GGA-PBEsol run on Zr3Mn2Zn intermetallic (space group P4/mmm, #123), (110) slab, 9.0 Å film finished: γ_surf = 1.94 J m⁻²
r²SCAN run on Ga3TeSeS, Al substituting for Ga (next to 1 Ga, 1 S and 2 Te) in a sheet, 8.33% Al (remark: doubtful) finished: IP = 5.52 eV
r²SCAN run on SrFe12O19 (strontium iron oxide) (space group P63/mmc, #194), neutral O monovacancy (site 5 of 5), 64-atom cell, from the pure elements finished: formation enthalpy = 2.91 eV
HSE06 run on Mn2SnS6 (manganese tin sulfide) (space group C2/m, #12) finished: calculated bandgap energy = 0.54 eV
HSE03+SOC run on ZrSe2I2 (space group C2/m, #12), nanosheet, 4 layers finished: calculated bandgap energy = 1.66 eV
HSE06 run on Hf2InAl intermetallic (space group P4/mmm, #123) finished: incompressibility = 108 GPa
r²SCAN run on TiNiSi4 (titanium nickel silicide) (space group C2/m, #12), neutral Si monovacancy (next to 4 Ni and 6 Si), 36-atom cell finished: mean outward relaxation of the nearest neighbours around the defect = -0.022 Å, maximum host-atom displacement = 0.062 Å
optB88-vdW run on Ca2Li8AsP3 (space group Pm) (remark: doubtful: it includes the strain energy of another functional's geometry) finished: ΔE_mix vs. R-3m CaLi4P2 and R-3m CaLi4As2 = 2.058 meV/atom
r²SCAN run on La4Zr3O12 (space group R-3), neutral O vacancy (3-fold site), 38-atom cell, from the pure elements finished: formation enthalpy = 6.66 eV
r²SCAN run on Ca2LaYGa4Ge4 (space group C2/m, #12) finished: density of states within about 0.4 eV of the Fermi energy = 0.323 states/eV per atom
LDA run on La2NiAl4Ge2 (space group I4/mmm), (100) surface, 6.3 Å film (remark: doubtful: it includes the strain energy of another functional's geometry) finished: γ_surf = 1.27 J m⁻²
r²SCAN+D3(BJ) run on Bi4Sb2Se4Te5 (space group P1, #1) finished: a-axis lattice constant = 4.247 Å, b-axis lattice constant = 10.53 Å, unit-cell parameter c = 11.23 Å
AM05 run on Ti2RhC (titanium rhodium carbide) (space group R-3m, #166), (11-20) slab, 4.4 Å film finished: density of states within about 0.2 eV of the Fermi energy = 1.039 states/eV per atom
OFR2 run on Ta2WVS8 (tantalum tungsten vanadium sulfide) (space group Imm2, #44), neutral S monovacancy (site 2 of 4), 24-atom cell finished: density of states within about 0.4 eV of the Fermi energy = 0.525 states/eV per atom
HSE12s run on Zr6C2N (space group P-31m, #162), Nb atom occupying a Zr lattice site, 1 in 18 (remark: doubtful: the cells may differ in a second way, such as a distortion that only some of them made, so their differences needn't come from the stated change) finished: density of states within about 0.4 eV of the Fermi energy = 0.592 states/eV per atom
r²SCAN run on FePt3 intermetallic (space group P63/mmc, #194) finished: a-axis lattice constant = 5.524 Å, unit-cell parameter c = 4.458 Å, ρ = 18.07 g/cm³, mean nearest-neighbour distance = 2.733 Å, minimum nearest-neighbour distance = 2.733 Å; vs measured: FePt3 (isoferroplatinum, Pm-3m): density = 18.42 g/cm³ (calculated from X-ray cell)
optB88-vdW run on FePt2Ni (space group P4/mmm) finished: density of states within about 0.4 eV of the Fermi energy = 1.020 states/eV per atom, spin polarisation near the Fermi level = -51.53 %, maximum local spin moment = 3.091 μB
r²SCAN+rVV10 run on Fe7Ga3 intermetallic (space group C2/m, #12) finished: density of states within about 0.2 eV of the Fermi energy = 0.436 states/eV per atom, spin polarisation near the Fermi level = -19.51 %, maximum local spin moment = 2.666 μB
PBEsol+DMFT run on Zr2MoGe6 (zirconium molybdenum germanide) (space group C222, #21) finished: largest persistent d-electron local moment in the paramagnet = 0.105 μB, maximum instantaneous local moment of a d shell = 1.769 μB, quasiparticle mass enhancement 1/Z = 1.043
HSE06 run on MnGa2S3Te (space group P1, #1), neutral Ga monovacancy (site 1 of 2), 35-atom cell, from the pure elements (remark: doubtful: it includes the strain energy of another functional's geometry) finished: formation enthalpy = 3.59 eV
GGA-PBEsol run on Zn3SeTe2 (10-10) surface (space group P63mc, #186), 10.9 Å film finished: electron affinity χ = 3.82 eV
B1WC run on Sc3GaO6 (scandium gallium oxide) (space group Cmc21, #36) finished: calculated largest eigenvalue gap in the neighborhood of the Fermi level = 5.581 eV, calculated energy of the lowest unoccupied state relative to the highest occupied state = 5.581 eV
GGA-PBEsol run on CrFeAs (chromium iron arsenide) (space group P-62m, #189), Nb atom occupying a Cr lattice site, 1 in 9 (remark: not the ground state) finished: a-axis lattice constant = 5.941 Å, unit-cell parameter c = 3.644 Å, average bond length at the dopant site (15 nearest neighbors) = 2.798 Å, relative variation of the volume per atom = 1.508 %
rev-vdW-DF2 run on Pd8SnAs2 (palladium tin arsenide) (space group P-1, #2) finished: density of states within about 0.4 eV of the Fermi energy = 0.415 states/eV per atom
MACE-MPA-0 (machine-learned potential) run on Li2CdSiS4 (space group I-4, #82), In atom occupying a Si lattice site, 1 in 4 finished: substitution energy E_sub = 0.83 eV
optB86b-vdW run on ScZrS (scandium zirconium sulfide) (space group P4/nmm, #129) finished: density of states within about 0.4 eV of the Fermi energy = 0.849 states/eV per atom
r²SCAN run on Zr2Nb5C3 (space group R-3m), neutral Zr vacancy, 40-atom cell finished: mean outward relaxation of the nearest neighbours around the defect = -0.020 Å, maximum host-atom displacement = 0.083 Å
r²SCAN+D3(BJ) run on Cs4RbCuSb2 (space group R-3m), neutral Sb vacancy, 32-atom cell finished: M_tot per cell = 1 μB, maximum local spin moment = 0.044 μB
r²SCAN+SOC run on CsNa2Bi (space group Pmmn), neutral Bi vacancy, 32-atom cell, from the pure elements (remark: doubtful: it includes the strain energy of another functional's geometry) finished: formation enthalpy = 3.01 eV
MACE-MPA-0+D3(BJ) (machine-learned potential) run on Y3CuSiS7 (space group P63) finished: formation enthalpy = -1.69 eV per atom
MACE-MPA-0+D3(BJ) (machine-learned potential) run on YAgSSe (space group P21) finished: formation enthalpy = -1.36 eV per atom
HSE06 run on AuSn4Sb (space group C2/c), (001) surface, 11.8 Å film (remark: doubtful: it includes the strain energy of another functional's geometry) finished: γ_surf = 0.35 J m⁻²